First-principles data

Task: estimate the LDA result for Cs2SnPbBr6 [P4/m] (remark: doubtful: it includes the strain energy of another functional's geometry).
Answer: alloy formation enthalpy from the P4/mbm parent compounds CsPbBr3 and CsSnBr3 0.900 meV per atom